compound & symmetry & system & theory & result \\
\hline
ordered Sn1.5Si1.5N4 & C2, no. 5 & +1.5% [001] uniaxial strain, lateral dimensions fixed & DFT-PBEsol & strain-induced change in total energy 1.855 meV per atom; σ (uniaxial, tension positive) 3.544 GPa \\
Ga2Al4P5As & P3m1, no. 156 & ε_biax = -1.5% in the (0001) plane & DFT (r2SCAN) & strong-absorption onset (α = 10 μm⁻¹) 3.328 eV; reflectance R at λ = 589 nm 27.04 %; real part of the complex refractive index at 589 nm 3.167; k (589 nm) 0.000; real part of the complex refractive index at 193 nm 1.692; k (193 nm) 3.027 \\
Ti4CoCu & P4/mmm, no. 123 & ε_biax = +0.5% in the (110) plane & DFT (r2SCAN) & density of states within about 0.2 eV of the Fermi energy 0.606 states/eV per atom; DOS spin polarization near E_F 3.59 %; maximum spin magnetic moment on a single atom 1.178 Bohr magnetons; strain-induced change in total energy 0.392 meV per atom; mean biaxial stress (tension positive) 1.032 GPa \\
ordered W0.75Mo0.25O3 & I4mm, no. 107 & at a pressure of 9 GPa & DFT (r2SCAN) & V/N 13 Å3/atom \\